DFT results

rev-vdW-DF2 predicts that the band of the Si-O stretch of OH bonded to Si (the lower in wavenumber of 2 such; one mode per cell) at the reacting site before the step O-Hf(C5H5)(NMe2)2* → O-HfH(C5H5)(NMe2)* + MeN=CH2 (earlier: HfCp(NMe2)3 binds at O-H and loses NMe2 as HNMe2) on α-cristobalite SiO2(101) with 4.9 single silanols per nm² (1.6 nm² cell) (remark: such values missed their lab check in r2SCAN+rVV10) has a harmonic wavenumber of 876 cm-1.